We ran DFT-r2SCAN on a free-standing 1.41 nm thick (10-10) film of ruthenium in P63/mmc (12 atomic layers thick, Ru termination on both sides, each cut 0.78 Å above the adjacent plane, at 300 K, current ∥ [1-210], atomic-sphere projection) (remark: magnetic here, unlike the bulk, perhaps spuriously; functionals differ widely on its moments) and found that its relative contribution of atomic layer 7 from the top to the ballistic conductance is 8.0 %, its relative contribution of atomic layer 8 from the top to the ballistic conductance is 7.1 %, its relative contribution of atomic layer 9 from the top to the ballistic conductance is 6.9 %, its relative contribution of atomic layer 10 from the top to the ballistic conductance is 8.1 %, its relative contribution of atomic layer 11 from the top to the ballistic conductance is 9.7 % and its relative contribution of atomic layer 12 from the top to the ballistic conductance is 10.1 %.
We ran HSE06-D3(BJ)//r²SCAN+rVV10 on the reaction O-H* + Hf(NMe2)4 → O-Hf(NMe2)3* + HNMe2 (Hf(NMe2)4 = tetrakis(dimethylamido)hafnium) at a full inhibitor layer of pivalic acid (bound by tBuCOOH + OH* → C5H9O2* + H2O; 3.3 per nm²), less one molecule per cell, on amorphous HfO2 surface bearing 6.7 OH groups per nm² (1.19 nm² surface unit cell) (remark: not checked against measurements; one patch of a glass that a learned potential made) and found that its energy of the transition state with respect to the separated reactants is -0.13 eV, its activation barrier relative to the adsorbed state is 1.01 eV, its ETS(inhibited) − ETS(uninhibited), each at its best site is 1.93 eV, its reaction energy to the adsorbed products, relative to the separated reactants is -0.65 eV and its ΔE, separated reactants → separated products is -0.91 eV.